DFT results

[PBEsol] layered RhLiO2 (R-3m, #166): bulk elastic modulus = 132 GPa
[LDA] Ca3NSb (Pm-3m) (remark: doubtful: the gap is so narrow that the bands may be inverted): hole effective mass mh* harmonically averaged over directions = 0.113 m₀